Simulation summary

| Crystal | Symmetry | System | Functional | Remark | Result |
|---|---|---|---|---|---|
| Cu2ThSi2 | I4/mmm | (100) face, 8.2 Å film | PBEsol | - | density of states within about 0.2 eV of the Fermi level 0.488 states/eV per atom |
| Ag2Mg | Cmcm | - | WC | - | density of states within about 0.2 eV of the Fermi level 0.324 states/eV per atom |
| NbO2 | C2/m | (100) face, 12.2 Å film | r²SCAN | - | density of states within about 0.2 eV of the Fermi level 0.404 states/eV per atom |
| AuNi2 | C2/m | (100) face, 6.5 Å film | LDA | - | density of states within about 0.2 eV of the Fermi level 1.693 states/eV per atom; spin polarisation near the Fermi level -78.80 %; largest spin moment on one atom 0.696 μB |
| Ti3N2 | R-3c | (0001) face, 7.2 Å film | BLYP | - | density of states within about 0.2 eV of the Fermi level 0.925 states/eV per atom |
| SnAgNa2 | P63/mmc | (10-10) face, 12.6 Å film | PBE | - | density of states within about 0.2 eV of the Fermi level 0.526 states/eV per atom |
| YTaC2 | R-3m | (10-10) surface, 4.7 Å film | LDA | - | density of states within about 0.2 eV of the Fermi level 0.848 states/eV per atom |
| CuO | P42/mmc | (101) surface, 7.6 Å film | PBEsol | - | density of states within about 0.2 eV of the Fermi level 0.692 states/eV per atom |
| VTaO4 | Cmmm | (010) face, 13.5 Å film | PBE | - | density of states within about 0.2 eV of the Fermi level 0.541 states/eV per atom; spin polarisation near the Fermi level 98.30 %; largest spin moment on one atom 1.776 μB |
| fcc Pd | - | (111) face, 15.9 Å film | PBE | - | density of states within about 0.2 eV of the Fermi level 2.265 states/eV per atom |
| Si3GeSn2 | P3m1 | - | r²SCAN | - | density of states within about 0.2 eV of the Fermi level 0.198 states/eV per atom |
| PtIn2 | Fm-3m | (111) surface, 14.7 Å film | PBE | doubtful | density of states within about 0.2 eV of the Fermi level 0.384 states/eV per atom |